Calculated properties

NiAsO3 (P-31m), temperature: 300, mass of: O, mass: 300.0; Boltzmann equation in r²SCAN+U, with O's mass set to 300; mean phonon Γ/ω at 300 K (r2SCAN+U BTE, atomic mass of one species altered): 1.30 %; relative coherence contribution to the lattice thermal conductivity at 300 K (BTE, r2SCAN+U, mass of one element modified): 2.00 %; τ_4ph⁻¹/τ_tot⁻¹ of heat-carrying modes (300 K, BTE, r²SCAN+U, modified mass for one element): 5.0 %; phonon mean free path at 50% cumulative lattice thermal conductivity at 300 K (BTE, r2SCAN+U, one element's mass changed): 74.0 nm